Calculated properties

SrPtAs (space group P63/mmc), uniaxial ε_[1-100] = -3.6%, ε⊥ = 0 by GGA-PBE (remark: without LO-TO splitting) => maximum zone-center phonon frequency (no LO-TO splitting) 235 cm^-1